DFT results

When IrSi (Pnma) (0.2 at.% excess Ir) is calculated with PBEsol + dilute-defect thermodynamics (remark: the same calculation in r2SCAN missed its lab check on diffusion in compounds; the perfect crystal would probably distort at 0 K; a lower path may exist; the crystal distorts easily, so it may depend on the cell; may not be converged with the cell's size), the total effective barrier to diffusion via V_Ir in the a direction at 300 °C, formation and migration included is 5.58 eV, the total effective barrier to diffusion via V_Si in the a direction at 300 °C, formation and migration included is 2.69 eV, the total effective activation energy Q<sub>a</sub> for diffusion parallel to the a axis by the Ir antisite/vacancy defect pair at 300 °C, sum of formation and migration terms is 2.27 eV, the total effective activation energy Q<sub>a</sub> for diffusion parallel to the a axis by the Si antisite/vacancy defect pair at 300 °C, sum of formation and migration terms is 10.84 eV, the Q<sub>eff</sub> for a-axis diffusion via divacancies at 300 °C, E<sub>f</sub> + E<sub>m</sub> is 5.17 eV and the effective activation energy for Ir interstitial-mediated diffusion along the a axis at 300 °C (formation + migration) is 3.08 eV.